DFT results

According to PET-OMat-S (machine-learned potential), magnesium sulphide(10-10) surface (P63mc, no. 186) (7.0 Å film) has an E_surf of 0.57 J m-2. At the AM05 level, La2Bi(100) surface (I4/mmm, no. 139) (6.9 Å film) shows an E_surf of 0.94 J m-2. At the PBE level, TiMoC(11-20) surface (P3m1, no. 156) (6.0 Å film) shows an E_surf of 3.01 J m-2. According to PBEsol, NbW(010) surface (Cmme, no. 67) (4.5 Å film) has an E_surf of 2.97 J m-2. According to PBEsol, fluorite-type platinum dialuminide(111) surface (10.2 Å film) has an E_surf of 1.30 J m-2. At the PBEsol level, the (11-20) surface of W2CSi (P-6m2) (5.9 Å film) shows an E_surf of 2.85 J m-2. At the r2SCAN level, rock-salt indium(III) nitride(001) surface (Fm-3m, no. 225) (11.6 Å film) (remark: doubtful: it includes the strain energy of another functional's geometry) shows an E_surf of 0.99 J m-2. At the Buckingham (force field) level, rutile titania(101) surface (P42/mnm, no. 136) (12.5 Å film) shows an E_surf of 1.85 J m-2. In the lab, TiO2 (rutile, P42/mnm) shows a mean surface energy of 2.2 J/m² (anhydrous surface).